First-principles data

DD-r²SCAN run on β-Ga2O3 (C2/m), defect pair of Hf replacing Ga and a vacancy on the Ga sublattice (HfGa–VGa), on the Ga site with 4 O neighbours at a mean 1.84 Å and the Ga site with 4 O neighbours at a mean 1.84 Å, net spin 2 μB at charge 0 and 1 μB at charge -1 (remark: it has rearranged away from the named sites; one charge is never the lowest (negative U)) finished: (0/-1) CTL above the VBM = 2.75 eV, (0/-1) CTL below the CBM = 2.79 eV
DD-RSH-CAM run on sphalerite (SZn), Mg interstitial defect (Mg_i) (remark: a lower state may be missing; this method missed its lab check) finished: (+2/+1) CTL above the VBM = 3.81 eV, (+2/+1) CTL below the CBM = 0.28 eV
DD-r²SCAN run on c-In2O3, defect pair of Ga replacing In and N replacing O (GaIn–NO), in its lowest form at each charge (remark: its two charges lie on unlike sites or axes; not checked against measurements) finished: (+1/0) CTL above the VBM = 2.15 eV, pressure dependence of the (+1/0) level above E_V, d(E_T − E_V)/dP = -7 meV/GPa, pressure coefficient of E_C − ε(+1/0) = 43 meV/GPa
HSE run on an adatom of Ge on free-standing monolayer 2H-MoSe2 (remark: such values missed their lab check) finished: (+2/+1) CTL above the VBM = 0.23 eV, (+2/+1) CTL below the CBM = 1.75 eV, Fermi-level position of the +2/+1 charge-state transition, with the vacuum level as zero = -5.50 eV, (+1/0) CTL above the VBM = 0.86 eV, (+1/0) CTL below the CBM = 1.12 eV, Fermi-level position of the +1/0 charge-state transition, with the vacuum level as zero = -4.86 eV
DD-RSH-CAM run on normal spinel Al2MgO4, Fe interstitial defect (Fe_i) (remark: a lower state may be missing; less sure for a partly filled d or f shell; a charge may not be stable; the carriers may be the host's own; the host's gap may be too wide; this method missed its lab check) finished: (+4/+3) CTL above the VBM = 0.23 eV, (+4/+3) CTL below the CBM = 9.00 eV
HSE run on zinc-blende ZnSe (F-43m), interstitial Se, net spin 1 μB at charge +1 and 0 μB at charge 0 finished: (+1/0) CTL above the VBM = 0.40 eV, (+1/0) CTL below the CBM = 2.02 eV
HSE run on ordered Mg0.5Zn0.5O (Pmc21), Ru replacing Zn (RuZn), an ordered alloy (remark: less sure for a partly filled d or f shell; the host's gap may be too narrow) finished: (+3/+2) CTL above the VBM = 0.38 eV, (+3/+2) CTL below the CBM = 3.48 eV, (+2/+1) CTL above the VBM = 1.95 eV, (+2/+1) CTL below the CBM = 1.92 eV, (+1/0) CTL above the VBM = 2.61 eV, (+1/0) CTL below the CBM = 1.25 eV
DD-r²SCAN run on 2H-AlN, W replacing Al (WAl), net spin 1 μB at charge +2 and 2 μB at charge +1 finished: (+2/+1) CTL above the VBM = 2.63 eV, (+2/+1) CTL below the CBM = 4.02 eV
HISS run on 4H-SiC (P63mc), P on C's site next to interstitial C, on the hexagonal site of C, net spin 0 μB at charge +1 and 1 μB at charge 0 (remark: may be a broken-symmetry spin state; it has rearranged away from the named sites; this method missed its lab check) finished: (+1/0) CTL above the VBM = 2.62 eV, (+1/0) CTL below the CBM = 1.06 eV
DD-PBE0 on r²SCAN geometries run on interstitially incorporated Ni in amorphous Ta2O5, mean over cells' lowest sites (remark: not checked against measurements; a learned potential made the glass) finished: (+3/+2) CTL above the VBM = 1.13 eV, (+2/+1) CTL above the VBM = 3.86 eV, (+1/0) CTL above the VBM = 4.54 eV
DD-r²SCAN run on BN (F-43m), Mn on B's site, net spin 2 μB at charge +2 and 1 μB at charge +1 finished: (+2/+1) CTL above the VBM = 0.78 eV, (+2/+1) CTL below the CBM = 5.90 eV
HSE run on tetragonal O3PbTi, Br replacing O (BrO), on the 1b site with 1 Ti neighbours at a mean 1.76 Å (remark: the host's gap is unsure; this method missed its lab check) finished: (+1/0) CTL above the VBM = 2.40 eV, (+1/0) CTL below the CBM = 0.71 eV
DD-RSH-CAM run on Al7BN8 (Cm), Pd on Al's site, an ordered alloy, on the 4b site with 4 N neighbours at a mean 1.90 Å (remark: less sure for a partly filled d or f shell) finished: (+4/+3) CTL above the VBM = 0.39 eV, (+4/+3) CTL below the CBM = 5.51 eV, (+3/+2) CTL above the VBM = 1.04 eV, (+3/+2) CTL below the CBM = 4.86 eV, (+2/0) CTL above the VBM = 2.00 eV, (+2/0) CTL below the CBM = 3.89 eV
DD-RSH-CAM run on corundum (Al2O3), Pt replacing Al (PtAl) (remark: spin-orbit coupling matters here, and is left out; less sure for a partly filled d or f shell; an unsure finite-size correction; the host's gap may be too wide) finished: (-3/-5) CTL above the VBM = 8.92 eV, (-3/-5) CTL below the CBM = 1.07 eV
HSE run on alpha-quartz O2Si (P3221), defect pair of C replacing O and Mg replacing Si (CO–MgSi), in its lowest form at each charge (remark: depends on the cell's size; the spin is unsure; not checked against measurements) finished: (+1/0) CTL above the VBM = 4.24 eV, pressure dependence of the (+1/0) level above E_V, d(E_T − E_V)/dP = 198 meV/GPa, pressure coefficient of E_C − ε(+1/0) = -93 meV/GPa
r²SCAN run on interstitially incorporated Co in amorphous GeS2, mean over cells' lowest sites (remark: not checked against measurements; a learned potential made the glass; the guest binds to a flaw of the glass in some cells) finished: (0/-1) CTL above the VBM = 1.24 eV